Calculated properties

1. Cs6OTeS in P3m1: WC (remark: doubtful: it includes the strain energy of another functional's geometry) ΔE_mix vs. P-3m1 Cs6OTe2 and P-3m1 Cs6OS2 11.70 meV/atom